Task: estimate the rev-vdW-DF2 result for gaseous Ga(hfac)(Me)2 (from the crystal with space group I41/a, 8 formula units per primitive cell, hypothetical packing copied from the In analogue, an ordered model of a disordered crystal).
Answer: harmonic wavenumber of the lowest-frequency vibrational mode 14 cm^-1

Task: estimate the transition-state theory on r2SCAN+rVV10 result for the etch step *AuF + *F → AuF2(g) (the Au is an adatom, and takes F from the terrace) on Au(111) whose terrace holds 0.9 F atoms per nm² (surface area of 1.16 nm² per cell) (remark: not checked against measurements; the products lie above the transition state).
Answer: log10[k(25 °C)/s⁻¹] for crossing the barrier 7.6, log10[k(250 °C)/s⁻¹] for crossing the barrier 9.7 and log10[k(600 °C)/s⁻¹] for crossing the barrier 10.9